| formula | space group | theory | result |
|---|---|---|---|
| NaZn(CO3)(OH) | Pc | DFT (r2SCAN) | maximum longitudinal piezoelectric coefficient e_33* 0.66 C/m2; piezoelectric coefficient d_33 maximized over crystal orientation 15.3 pC/N; highest piezoelectric d constant for shear deformation 24.7 pC/N; magnitude of the hydrostatic piezoelectric coefficient d_h 0.3 pC/N; maximum longitudinal piezoelectric voltage coefficient g_33* 154 mV m/N; largest squared electromechanical coupling coefficient for thickness vibration 5.6 % |
| Ca2LaSbO6 | Pc, no. 7 | DFT (r2SCAN) | maximum longitudinal piezoelectric coefficient e_33* 0.34 C/m2; piezoelectric coefficient d_33 maximized over crystal orientation 4.1 pC/N; highest piezoelectric d constant for shear deformation 5.9 pC/N; magnitude of the hydrostatic piezoelectric coefficient d_h 0.8 pC/N; maximum longitudinal piezoelectric voltage coefficient g_33* 22.2 mV m/N; largest squared electromechanical coupling coefficient for thickness vibration 0.3 % |
| Ho3CuGeS7 | P63, no. 173 | DFT (r2SCAN) | maximum longitudinal piezoelectric coefficient e_33* 1.69 C/m2; piezoelectric coefficient d_33 maximized over crystal orientation 63.2 pC/N; highest piezoelectric d constant for shear deformation 66.6 pC/N; magnitude of the hydrostatic piezoelectric coefficient d_h 20.1 pC/N; maximum longitudinal piezoelectric voltage coefficient g_33* 247 mV m/N; largest squared electromechanical coupling coefficient for thickness vibration 24.4 % |
| MgHgTe2 | P-4m2 | r2SCAN+rVV10 and r2SCAN | maximum longitudinal piezoelectric coefficient e_33* 0.13 C/m2; piezoelectric coefficient d_33 maximized over crystal orientation 3.5 pC/N; highest piezoelectric d constant for shear deformation 8.4 pC/N; magnitude of the hydrostatic piezoelectric coefficient d_h 0.0 pC/N; maximum longitudinal piezoelectric voltage coefficient g_33* 29.7 mV m/N; largest squared electromechanical coupling coefficient for thickness vibration 0.2 % |
| KYGeS4 | P21, no. 4 | r2SCAN+rVV10 and r2SCAN | maximum longitudinal piezoelectric coefficient e_33* 0.27 C/m2; piezoelectric coefficient d_33 maximized over crystal orientation 3.8 pC/N; highest piezoelectric d constant for shear deformation 7.6 pC/N; magnitude of the hydrostatic piezoelectric coefficient d_h 1.1 pC/N; maximum longitudinal piezoelectric voltage coefficient g_33* 50.6 mV m/N; largest squared electromechanical coupling coefficient for thickness vibration 1.0 % |
| BaNiTeO6 | P312 | r2SCAN+U | maximum longitudinal piezoelectric coefficient e_33* 0.38 C/m2; piezoelectric coefficient d_33 maximized over crystal orientation 4.1 pC/N; highest piezoelectric d constant for shear deformation 9.7 pC/N; magnitude of the hydrostatic piezoelectric coefficient d_h 0.0 pC/N; maximum longitudinal piezoelectric voltage coefficient g_33* 38.3 mV m/N; largest squared electromechanical coupling coefficient for thickness vibration 0.7 % |
| Li10B14O25Cl2 | F23, no. 196 | DFT (r2SCAN) | maximum longitudinal piezoelectric coefficient e_33* 0.14 C/m2; piezoelectric coefficient d_33 maximized over crystal orientation 0.8 pC/N; highest piezoelectric d constant for shear deformation 1.3 pC/N; magnitude of the hydrostatic piezoelectric coefficient d_h 0.0 pC/N; maximum longitudinal piezoelectric voltage coefficient g_33* 10.7 mV m/N; largest squared electromechanical coupling coefficient for thickness vibration 0.1 % |
| Ho3CuSiS7 | P63, no. 173 | DFT (r2SCAN) | maximum longitudinal piezoelectric coefficient e_33* 1.65 C/m2; piezoelectric coefficient d_33 maximized over crystal orientation 36.3 pC/N; highest piezoelectric d constant for shear deformation 40.0 pC/N; magnitude of the hydrostatic piezoelectric coefficient d_h 9.0 pC/N; maximum longitudinal piezoelectric voltage coefficient g_33* 166 mV m/N; largest squared electromechanical coupling coefficient for thickness vibration 17.2 % |
| chalcopyrite CuFeS2 | - | r2SCAN and HSE06 | maximum longitudinal piezoelectric coefficient e_33* 0.01 C/m2; piezoelectric coefficient d_33 maximized over crystal orientation 0.2 pC/N; highest piezoelectric d constant for shear deformation 2.5 pC/N; magnitude of the hydrostatic piezoelectric coefficient d_h 0.0 pC/N; maximum longitudinal piezoelectric voltage coefficient g_33* 1.3 mV m/N; largest squared electromechanical coupling coefficient for thickness vibration 0.0 % |
| CuMnSbO6 | P42nm, no. 102 | r2SCAN+U and HSE06 | maximum longitudinal piezoelectric coefficient e_33* 0.06 C/m2; piezoelectric coefficient d_33 maximized over crystal orientation 0.2 pC/N; highest piezoelectric d constant for shear deformation 0.6 pC/N; magnitude of the hydrostatic piezoelectric coefficient d_h 0.0 pC/N; maximum longitudinal piezoelectric voltage coefficient g_33* 1.6 mV m/N; largest squared electromechanical coupling coefficient for thickness vibration 0.0 % |
| ST12 Ge | - | DFT (r2SCAN) | maximum longitudinal piezoelectric coefficient e_33* 0.00 C/m2; piezoelectric coefficient d_33 maximized over crystal orientation 0.0 pC/N; highest piezoelectric d constant for shear deformation 3.6 pC/N; magnitude of the hydrostatic piezoelectric coefficient d_h 0.0 pC/N; maximum longitudinal piezoelectric voltage coefficient g_33* 0.0 mV m/N; largest squared electromechanical coupling coefficient for thickness vibration 0.0 % |
| LaZn2PN4 | I-42m, no. 121 | DFT (r2SCAN) | maximum longitudinal piezoelectric coefficient e_33* 0.45 C/m2; piezoelectric coefficient d_33 maximized over crystal orientation 2.3 pC/N; highest piezoelectric d constant for shear deformation 7.1 pC/N; magnitude of the hydrostatic piezoelectric coefficient d_h 0.0 pC/N; maximum longitudinal piezoelectric voltage coefficient g_33* 15.2 mV m/N; largest squared electromechanical coupling coefficient for thickness vibration 0.5 % |
| Y2In2SeS3 | P3m1, no. 156 | r2SCAN+rVV10 and r2SCAN | maximum longitudinal piezoelectric coefficient e_33* 1.13 C/m2; piezoelectric coefficient d_33 maximized over crystal orientation 11.6 pC/N; highest piezoelectric d constant for shear deformation 8.2 pC/N; magnitude of the hydrostatic piezoelectric coefficient d_h 15.8 pC/N; maximum longitudinal piezoelectric voltage coefficient g_33* 25.2 mV m/N; largest squared electromechanical coupling coefficient for thickness vibration 3.2 % |
| CoAsS | P213, no. 198 | DFT (r2SCAN) | maximum longitudinal piezoelectric coefficient e_33* 0.15 C/m2; piezoelectric coefficient d_33 maximized over crystal orientation 0.7 pC/N; highest piezoelectric d constant for shear deformation 1.2 pC/N; magnitude of the hydrostatic piezoelectric coefficient d_h 0.0 pC/N; maximum longitudinal piezoelectric voltage coefficient g_33* 3.5 mV m/N; largest squared electromechanical coupling coefficient for thickness vibration 0.0 % |
| LaYO2(O2) | Cm, no. 8 | DFT (r2SCAN) | maximum longitudinal piezoelectric coefficient e_33* 0.37 C/m2; piezoelectric coefficient d_33 maximized over crystal orientation 4.2 pC/N; highest piezoelectric d constant for shear deformation 5.9 pC/N; magnitude of the hydrostatic piezoelectric coefficient d_h 0.8 pC/N; maximum longitudinal piezoelectric voltage coefficient g_33* 30.4 mV m/N; largest squared electromechanical coupling coefficient for thickness vibration 0.5 % |
| (NH4)2VOF4 | Pna21, no. 33 | r2SCAN+U+rVV10 and HSE06 | maximum longitudinal piezoelectric coefficient e_33* 0.31 C/m2; piezoelectric coefficient d_33 maximized over crystal orientation 5.0 pC/N; highest piezoelectric d constant for shear deformation 9.7 pC/N; magnitude of the hydrostatic piezoelectric coefficient d_h 3.9 pC/N; maximum longitudinal piezoelectric voltage coefficient g_33* 71.8 mV m/N; largest squared electromechanical coupling coefficient for thickness vibration 1.9 % |
| PbO | Pmn21 | r2SCAN+rVV10 and r2SCAN | maximum longitudinal piezoelectric coefficient e_33* 4.78 C/m2; magnitude of the hydrostatic piezoelectric coefficient d_h 72.8 pC/N; maximum longitudinal piezoelectric voltage coefficient g_33* 162 mV m/N; largest squared electromechanical coupling coefficient for thickness vibration 56.7 %; maximum squared thickness-shear coupling factor 86.2 % |
| Nd3MnAlS7 | P63 | r2SCAN and HSE06 | maximum longitudinal piezoelectric coefficient e_33* 1.60 C/m2; piezoelectric coefficient d_33 maximized over crystal orientation 41.8 pC/N; highest piezoelectric d constant for shear deformation 43.5 pC/N; magnitude of the hydrostatic piezoelectric coefficient d_h 13.2 pC/N; maximum longitudinal piezoelectric voltage coefficient g_33* 180 mV m/N; largest squared electromechanical coupling coefficient for thickness vibration 17.9 % |
| stannite-type Cu2ZnSnS4 | - | DFT (r2SCAN) | maximum longitudinal piezoelectric coefficient e_33* 0.20 C/m2; piezoelectric coefficient d_33 maximized over crystal orientation 2.3 pC/N; highest piezoelectric d constant for shear deformation 4.8 pC/N; magnitude of the hydrostatic piezoelectric coefficient d_h 0.0 pC/N; maximum longitudinal piezoelectric voltage coefficient g_33* 21.1 mV m/N; largest squared electromechanical coupling coefficient for thickness vibration 0.3 % |
| La3AuSiS7 | P63 | DFT (r2SCAN) | maximum longitudinal piezoelectric coefficient e_33* 0.36 C/m2; piezoelectric coefficient d_33 maximized over crystal orientation 6.8 pC/N; highest piezoelectric d constant for shear deformation 10.3 pC/N; magnitude of the hydrostatic piezoelectric coefficient d_h 2.3 pC/N; maximum longitudinal piezoelectric voltage coefficient g_33* 46.8 mV m/N; largest squared electromechanical coupling coefficient for thickness vibration 0.8 % |
| MgMnS2 | R3m, no. 160 | r2SCAN and HSE06 | maximum longitudinal piezoelectric coefficient e_33* 0.27 C/m2; piezoelectric coefficient d_33 maximized over crystal orientation 4.8 pC/N; highest piezoelectric d constant for shear deformation 8.4 pC/N; magnitude of the hydrostatic piezoelectric coefficient d_h 0.1 pC/N; maximum longitudinal piezoelectric voltage coefficient g_33* 76.4 mV m/N; largest squared electromechanical coupling coefficient for thickness vibration 1.2 % |
| Li3MnO4 | Pmn21 | r2SCAN+U and HSE06 | maximum longitudinal piezoelectric coefficient e_33* 0.80 C/m2; piezoelectric coefficient d_33 maximized over crystal orientation 12.1 pC/N; highest piezoelectric d constant for shear deformation 14.9 pC/N; magnitude of the hydrostatic piezoelectric coefficient d_h 1.3 pC/N; maximum longitudinal piezoelectric voltage coefficient g_33* 151 mV m/N; largest squared electromechanical coupling coefficient for thickness vibration 8.3 % |
| CuInAl4Se8 | C2, no. 5 | DFT (r2SCAN) | maximum longitudinal piezoelectric coefficient e_33* 0.16 C/m2; piezoelectric coefficient d_33 maximized over crystal orientation 2.3 pC/N; highest piezoelectric d constant for shear deformation 4.8 pC/N; magnitude of the hydrostatic piezoelectric coefficient d_h 0.2 pC/N; maximum longitudinal piezoelectric voltage coefficient g_33* 29.4 mV m/N; largest squared electromechanical coupling coefficient for thickness vibration 0.4 % |
| PtSnSe | Pca21, no. 29 | DFT (r2SCAN) | maximum longitudinal piezoelectric coefficient e_33* 0.22 C/m2; piezoelectric coefficient d_33 maximized over crystal orientation 1.9 pC/N; highest piezoelectric d constant for shear deformation 3.7 pC/N; magnitude of the hydrostatic piezoelectric coefficient d_h 0.0 pC/N; maximum longitudinal piezoelectric voltage coefficient g_33* 7.7 mV m/N; largest squared electromechanical coupling coefficient for thickness vibration 0.1 % |
| La3NiGaS7 | P63 | r2SCAN and HSE06 | maximum longitudinal piezoelectric coefficient e_33* 1.59 C/m2; piezoelectric coefficient d_33 maximized over crystal orientation 60.2 pC/N; highest piezoelectric d constant for shear deformation 64.0 pC/N; magnitude of the hydrostatic piezoelectric coefficient d_h 15.7 pC/N; maximum longitudinal piezoelectric voltage coefficient g_33* 227 mV m/N; largest squared electromechanical coupling coefficient for thickness vibration 20.1 % |
| AgTiMoO6 | P1, no. 1 | r2SCAN and HSE06 | maximum longitudinal piezoelectric coefficient e_33* 0.77 C/m2; piezoelectric coefficient d_33 maximized over crystal orientation 5.6 pC/N; highest piezoelectric d constant for shear deformation 14.8 pC/N; magnitude of the hydrostatic piezoelectric coefficient d_h 3.4 pC/N; maximum longitudinal piezoelectric voltage coefficient g_33* 30.2 mV m/N; largest squared electromechanical coupling coefficient for thickness vibration 1.6 % |
| CsAlF4 | P-62m, no. 189 | DFT (r2SCAN) | maximum longitudinal piezoelectric coefficient e_33* 0.06 C/m2; piezoelectric coefficient d_33 maximized over crystal orientation 1.5 pC/N; highest piezoelectric d constant for shear deformation 2.9 pC/N; magnitude of the hydrostatic piezoelectric coefficient d_h 0.0 pC/N; maximum longitudinal piezoelectric voltage coefficient g_33* 29.1 mV m/N; largest squared electromechanical coupling coefficient for thickness vibration 0.1 % |
| BaSr3Si2 | Pmc21, no. 26 | DFT (r2SCAN) | maximum longitudinal piezoelectric coefficient e_33* 0.29 C/m2; piezoelectric coefficient d_33 maximized over crystal orientation 7.8 pC/N; highest piezoelectric d constant for shear deformation 12.4 pC/N; magnitude of the hydrostatic piezoelectric coefficient d_h 2.1 pC/N; maximum longitudinal piezoelectric voltage coefficient g_33* 29.2 mV m/N; largest squared electromechanical coupling coefficient for thickness vibration 0.5 % |
| MgScO(BO3) | Pmc21, no. 26 | DFT (r2SCAN) | maximum longitudinal piezoelectric coefficient e_33* 0.36 C/m2; piezoelectric coefficient d_33 maximized over crystal orientation 2.0 pC/N; highest piezoelectric d constant for shear deformation 3.4 pC/N; magnitude of the hydrostatic piezoelectric coefficient d_h 0.4 pC/N; maximum longitudinal piezoelectric voltage coefficient g_33* 21.1 mV m/N; largest squared electromechanical coupling coefficient for thickness vibration 0.4 % |
| SrPtWO6 | P312 | DFT (r2SCAN) | maximum longitudinal piezoelectric coefficient e_33* 0.17 C/m2; piezoelectric coefficient d_33 maximized over crystal orientation 2.8 pC/N; highest piezoelectric d constant for shear deformation 7.9 pC/N; magnitude of the hydrostatic piezoelectric coefficient d_h 0.0 pC/N; maximum longitudinal piezoelectric voltage coefficient g_33* 21.1 mV m/N; largest squared electromechanical coupling coefficient for thickness vibration 0.1 % |
| La5GaSe8 | I-4, no. 82 | r2SCAN+rVV10 and r2SCAN | maximum longitudinal piezoelectric coefficient e_33* 0.72 C/m2; piezoelectric coefficient d_33 maximized over crystal orientation 14.2 pC/N; highest piezoelectric d constant for shear deformation 31.6 pC/N; magnitude of the hydrostatic piezoelectric coefficient d_h 0.0 pC/N; maximum longitudinal piezoelectric voltage coefficient g_33* 50.4 mV m/N; largest squared electromechanical coupling coefficient for thickness vibration 1.9 % |
| SnP2S6 | R3, no. 146 | r2SCAN+rVV10 and r2SCAN | maximum longitudinal piezoelectric coefficient e_33* 0.09 C/m2; piezoelectric coefficient d_33 maximized over crystal orientation 1.1 pC/N; highest piezoelectric d constant for shear deformation 9.5 pC/N; magnitude of the hydrostatic piezoelectric coefficient d_h 0.5 pC/N; maximum longitudinal piezoelectric voltage coefficient g_33* 14.4 mV m/N; largest squared electromechanical coupling coefficient for thickness vibration 0.1 % |